DFT results

Calculations on Sc2HfPt3SnSb2 [P-4m2, tetragonal] with r2SCAN+rVV10 yield a formation energy of -1.22 eV per atom.

With r²SCAN, we obtain for Zr2GeSeS4 [Pnma, orthorhombic] a volume of 25.5 Å³ per atom.

With r²SCAN, we obtain for Ni3W7O20 [C2/m, monoclinic] a net magnetic moment of 0.00 μB per atom.

Calculations on CeNiGa [P-62m, hexagonal] with r²SCAN yield a bulk modulus of 101 GPa.

With r²SCAN, we obtain for the (210) surface of Ca24PtSn3O32 [Pm-3m] a surface energy of 1.28 J/m².

With r²SCAN, we obtain for LuGeO3 [P41212] an electron self-trapping energy of 1.00 eV, a depth of the self-trapped electron's level of 2.16 eV and a self-trapping energy of an electron on a metal or metalloid of 1.00 eV.

With r2SCAN+U, we obtain for ferric oxide [Ia-3, cubic] a shear modulus of 83 GPa and a Young's modulus of 219 GPa. Experimentally, Fe2O3 (R-3c) has a shear modulus of 91 GPa. Experimentally, Fe2O3 (hematite, R-3c) has a Young's modulus of 200 GPa (approximate).

With HSE06, as a correction to r2SCAN+rVV10, we obtain for the (010) Cs2LiAlAs2 surface [Ibam, orthorhombic] an ionisation energy by HSE06 of 1.62 eV and an electron affinity by HSE06 at the most stable face of -0.51 eV.

Calculations on the (010) Rb2GeCl4 surface [P2_12_12, orthorhombic] with r2SCAN+rVV10 yield an ionization potential of 5.92 eV.

With r²SCAN, we obtain for Hf2GeAs [P6_3/mmc, hexagonal] a density of 10.40 g/cm³, an energy above competing phases of 34 meV/atom, a cohesive energy of 5.76 eV/atom and a states at Fermi level of 0.44 per eV per atom.

With r²SCAN, we obtain for L12 trititanium aluminide a size of the spin polarisation at Fermi level of 0.00 %.

With HSE06, we obtain for LiBa2AgSe2F2 [P-4m2, tetragonal] a calculated band gap of 3.00 eV.

With r²SCAN, we obtain for Sr2Hf6N9 [P-31m, trigonal] a formation energy of -1.81 eV per atom.

With r2SCAN+rVV10, we obtain for KS4 [C2, monoclinic] a density of 2.02 g/cm³, an energy above competing phases of 27 meV/atom and a cohesive energy of 3.12 eV/atom.

With r²SCAN, we obtain for a neutral missing N atom in Mn2FeCr5N8 [P4/mmm, tetragonal] (N-rich limit) a formation energy of 0.26 eV.

With r2SCAN+rVV10, we obtain for MgZnAs2 [C2/m, monoclinic] a density of 5.01 g/cm³, an energy above competing phases of 121 meV/atom, a cohesive energy of 2.74 eV/atom and a states at Fermi level of 0.07 per eV per atom.

With a search for surface states (r2SCAN), we obtain for Sr2BiGaO6 [P2_1/c, monoclinic] (remark: may differ on a face or cut of like energy; a learned potential puts a cut that couldn't be used 0.18 J/m² lower) a calculated gap at the face of 0.57 eV.

With HSE06, we obtain for CdZnIn4Se4S4 [P-4, tetragonal] a calculated band gap of 2.18 eV.

With HSE06, we obtain for Li7Sr8Mg2MnGa8Al14N31 [P1, triclinic] a calculated band gap of 2.98 eV.

With PBEsol, we obtain for MgCuP [P-62m] a net magnetic moment of 0.00 μB per atom.

With HSE06, we obtain for Cd15PbGe8Si8P32 [P-4, tetragonal] a net magnetic moment of 0.00 μB per atom.

With HSE06, we obtain for BaBeO2 [I-42d, tetragonal] a calculated band gap of 5.06 eV.

With r2SCAN+rVV10, we obtain for CaGa15Sb15Te [R3m, rhombohedral] a net magnetic moment of 0.00 μB per atom.

Calculations on cubic BAs [F-43m] (start: r²SCAN) with GW (G0W0@r2SCAN) yield a calculated band gap of 2.06 eV. Measurements on it find a band gap of 1.82 eV (zincblende).

Calculations on the (010) HgCd2Te3 surface [Cc, monoclinic] with r2SCAN+rVV10 yield an ionization potential of 5.41 eV.

With r²SCAN, we obtain for lead aluminate [Ama2, orthorhombic] a density of 5.42 g/cm³, an energy above competing phases of 5 meV/atom and a cohesive energy of 5.76 eV/atom. When PbAl2O4 (P21) is measured, the density is 5640 kg/m³.

Calculations on Fe5ZnB2 [I4/mcm, tetragonal] with r²SCAN yield a largest atomic moment of 2.49 μB, a magnetisation of 1.68 T, a size of the spin polarisation at Fermi level of 5 % and a lead of parallel spins over the best other order of 107 meV per magnetic atom.

Calculations on the (331) Mn2NiAl surface [F-43m, cubic] with r²SCAN yield a surface energy of 1.88 J/m².

With HSE06, we obtain for yttrium oxyorthogermanate [C2/c, monoclinic] a calculated band gap of 5.80 eV.

With r²SCAN, we obtain for AgCu2O4 [C2/m, monoclinic] a volume of 10.9 Å³ per atom.

Calculations on Mo3Ge2Si4 [Fmmm, orthorhombic] (species: Fe O2) with r²SCAN yield an energy given off on taking up solid Fe of 0.11 eV per Fe atom, a mass that the first step takes up as Fe of 41.0 %, an energy given off on taking up O2 of 8.51 eV per molecule and a mass that the first step takes up as O2 of 8.2 %.

Calculations on Sn2Nb2O7 [Pc, monoclinic] with r²SCAN yield a formation energy of -2.28 eV per atom.